PBEsol run on rhombohedral TiCr2MnSe6 [R3, rhombohedral], point defect Zn_Cr (site 1 of 2), 1-in-6 replacement finished: net spin moment of the cell = 0.909 μB, largest spin moment on one atom = 3.438 μB
vdW-DF2 run on Mo2STe3 [P-6m2], neutral Mo vacancy (site 2 of 3), 36-atom cell (remark: doubtful) finished: net spin moment of the cell = 0.360 μB, largest spin moment on one atom = 0.030 μB
PBEsol run on trigonal ordered Mg0.5Zn0.5S0.75Te0.25 [P3m1, trigonal], point defect V_Mg^{0} (next to 1 S and 3 Te), 32-atom host supercell (remark: doubtful) finished: net spin moment of the cell = 0.220 μB, largest spin moment on one atom = 0.026 μB
r2SCAN run on monoclinic ordered In0.5Ga0.5P0.75As0.25 [Cm, monoclinic], point defect Pb_In (next to 4 P), 1-in-8 replacement (remark: doubtful: the moment doesn't fit the electron count, so bands are partly filled on this k-mesh) finished: net spin moment of the cell = 0.703 μB, largest spin moment on one atom = 0.131 μB
PBEsol run on monoclinic sodium orthothioborate [C2/c, monoclinic], point defect As_S (site 2 of 2), 1-in-12 replacement finished: net spin moment of the cell = 1 μB, largest spin moment on one atom = 0.226 μB
r2SCAN run on rhombohedral TiAg3F7 [R3m, rhombohedral], point defect Bi_Ti, 1-in-4 replacement finished: net spin moment of the cell = 1 μB, largest spin moment on one atom = 0.128 μB
PBEsol run on antifluorite CoLi6O4, point defect As_O, 1-in-16 replacement finished: net spin moment of the cell = 13 μB, largest spin moment on one atom = 2.377 μB
mTASK run on trigonal Sc2H2ClBr3 [P3m1, trigonal], point defect Te_Br (site 3 of 3), 1-in-12 replacement finished: net spin moment of the cell = 1 μB, largest spin moment on one atom = 0.452 μB
PBEsol run on rhombohedral ordered In0.2Ga0.8P [R3m, rhombohedral], point defect V_Ga^{0} (site 2 of 4), 30-atom host supercell (remark: doubtful: the moment doesn't fit the electron count, so bands are partly filled on this k-mesh) finished: net spin moment of the cell = 0.563 μB, largest spin moment on one atom = 0.117 μB
PBEsol+U run on ilmenite-type MnCoO3, point defect Fe_Mn, 1-in-8 replacement finished: net spin moment of the cell = 1 μB, largest spin moment on one atom = 3.997 μB
HISS run on tetragonal Ni2GdO4 [I4_1/a, tetragonal], point defect Zn_Ni, 1-in-8 replacement finished: net spin moment of the cell = 32 μB, largest spin moment on one atom = 6.936 μB
r²SCAN+rVV10 run on M-type lutetium tantalate, point defect Te_Ta, 1-in-4 replacement finished: net spin moment of the cell = 1 μB, largest spin moment on one atom = 0.210 μB